First-principles data

Mg3NBi (Pm-3m)
functional: PET-OMat-S+D3(BJ) (machine-learned potential)
bulk modulus: 79 GPa

Ba2SF2 (P-3m1)
functional: PBEsol
remark: doubtful
hole effective mass (harmonic mean over directions): 2.451 m_0

Zn3Al2Te6 (R3)
functional: PBEsol
hole effective mass (harmonic mean over directions): 0.597 m_0
GH: 20.20 GPa
E_VRH: 51.04 GPa
second-order elastic constant C11: 61.72 GPa
second-order elastic constant C12: 23.91 GPa

Cd3ZnS3Te (P3m1), (0001) in-plane biaxial strain of +3%, no out-of-plane cell relaxation
functional: PBEsol
E_strain: 16.02 meV per atom
average of the two in-plane principal stresses (tension taken as positive): 3.156 GPa